Simulation summary

crystal & system & method & d_avg(Mg–O) [Å] & d_avg(Mg–N) [Å] & shortest intermolecular fluorine–hydrogen contact distance [Å] & shortest intermolecular F···F distance [Å] & shortest intermolecular fluorine–carbon contact distance [Å] \\
\hline
solid Mg(tmeda)(hfac)2 & 2 formula units per primitive cell of the C2/c molecular crystal & rev-vdW-DF2 & 2.064 & 2.235 & 2.47 & 2.76 & 3.18 \\